First-principles data

Within r2SCAN meta-GGA, Ru3Pt2Ag (space group Cm) (+1% biaxial strain in the (001) plane, other dimensions held) is found to have a D(E) averaged from about 0.2 eV below to about 0.2 eV above E_F of 1.121 states/eV per atom, an E(ε) − E(0) of 5.176 meV atom⁻¹ and a mean in-plane stress σ_∥ (positive = tensile) of 5.531 GPa.
Cu3MnNi2Pd2 (space group No. 99) was studied in r2SCAN meta-GGA, where its D(E) averaged from about 0.2 eV below to about 0.2 eV above E_F equals 0.690 states/eV per atom, its spin polarisation near the Fermi level equals -34.99 % and its largest on-site spin moment equals 3.709 μ_B.
Within DFT (PBEsol), AlPt2Ti (space group No. 123) (remark: without LO-TO splitting) is found to have a maximum zone-center phonon frequency (no LO-TO splitting) of 344 cm^-1.
Within HSE06 hybrid DFT, mitrofanovite Pt3Te4 (space group No. 166) (remark: doubtful: it includes the strain energy of another functional's geometry) is found to have a ΔH_f of -0.5 eV per atom.
Within r²SCAN+SOC, Ga2NbV2 (space group No. 127) (under uniaxial strain of -0.8% in the [110] direction) is found to have a D(E) averaged from about 0.2 eV below to about 0.2 eV above E_F of 0.470 states/eV per atom.
Within optPBE-vdW, scrutinyite (lead dioxide) (under uniaxial strain of +1.6% in the [001] direction, other dimensions fixed) is found to have an E(ε) − E(0) of 1.527 meV atom⁻¹ and a σ (uniaxial, tension positive) of 2.496 GPa.
Within DFT-LDA, ZrAgAl (space group P-62m) (remark: doubtful: it includes the strain energy of another functional's geometry) is found to have a ΔH_f of -0.3 eV per atom.
Within mBEEF, Ga2O6ScY (space group No. 147) is found to have a harmonic average of the effective mass of holes over crystal directions of 1.807 m₀.
Within MS0, C4Nb2Ti3 (space group No. 12) ((010) biaxial strain, ε = -3.6%) is found to have a computed E_gap of 0.0 eV.
Within DFT (PBEsol), FeCoPtNi (space group Pmmm) (+1% uniaxial strain along [010]) is found to have a cell parameter a of 3.568 angstrom, a lattice constant b of 3.644 angstrom, a cell parameter along the c axis of 3.673 angstrom, a mass per unit volume of 12.81 g/cm^3, a mean nearest-neighbour distance of 2.550 angstrom and a shortest Fe nearest-neighbour distance of 2.550 angstrom.
TaNb6WC4 (space group P3m1) (+1% biaxial strain in the (0001) plane) was studied in optB86b-vdW, where its D(E) averaged from about 0.4 eV below to about 0.4 eV above E_F equals 0.460 states/eV per atom.
Within vdW-DF3-opt2, Au3In3S3SeTe2 (space group No. 8) (remark: doubtful: it includes the strain energy of another functional's geometry) is found to have a ΔH_f of -0.2 eV per atom.
Ga4Al3NAs6 (space group R3m) was studied in DFT-LDA, where its computed E_gap equals 0.0 eV.
Within DFT-LDA, FeGeMn (space group No. 59) is found to have a magnetic moment per atom of 1.5 μB per atom.
Co2NiSn (space group P4/mmm) was studied in DFT (PBEsol), where its lowest zone-center optical phonon frequency (negative if imaginary) equals 110.9 cm^-1.
Within TASK, Al4As4InSb (space group No. 119) ((001) biaxial strain, ε = +0.8%) is found to have a harmonic average of the effective mass of holes over crystal directions of 0.269 m₀.
Within BEEF-vdW, S8SnVW2 (space group No. 44) ((010) biaxial strain, ε = -2.25%) is found to have a D(E) averaged from about 0.4 eV below to about 0.4 eV above E_F of 0.245 states/eV per atom, a spin polarisation near the Fermi level of 31.62 % and a largest on-site spin moment of 1.169 μ_B.
SiC2O4 (space group C2/c) was studied in B1WC, where its computed E_gap equals 2.7 eV.
As3Cl3S2Se (space group No. 1) (P1-type order, 33% pairs of dissimilar atoms) was studied in r²SCAN+D3(BJ), where its ΔH_f equals -0.4 eV per atom.
C4H11NO2Te (space group Pmn21) was studied in TASK, where its harmonic average of the effective mass of holes over crystal directions equals 1.673 m₀.
Al6MnSn2 (space group No. 189) was studied in WC, where its ΔH_f equals 0.0 eV per atom.
CoLaSn6 (space group No. 123) was studied in DFT (PBEsol) (remark: doubtful: the cell is unstable against strain in DFT), where its c11 equals 47.17 GPa, its c12 equals 89.55 GPa, its c13 equals 53.45 GPa, its c33 equals 79.87 GPa and its c44 equals -9.91 GPa.
Within LDA (VWN), Ga2In (space group No. 139) ((001) biaxial strain, ε = +3%) is found to have a D(E) averaged from about 0.2 eV below to about 0.2 eV above E_F of 0.427 states/eV per atom and a Fermi-surface average of v_F of 12.98 10⁵ m/s.
Cd2SSe (space group R3m) was studied in rVV10, where its mean atomic volume equals 23 Å3/atom.